Task: estimate the RPBE + Boltzmann transport result for CsCl-type ScPd (remark: the same calculation in r2SCAN missed its lab check; the phonons aren't converged).
Answer: electron mean free path at 295 K, as ρλ over the phonon-limited resistivity 7.78 nm and current-weighted electron mean free path at 295 K 8.10 nm